DFT results

At the r2SCAN level, La2Ag3Zn4In intermetallic [P-4m2] shows an Ag–Zn nearest-neighbor distance of 2.56 Å, a Zn–In nearest-neighbor distance of 2.70 Å and a La–Ag nearest-neighbor distance of 3.36 Å.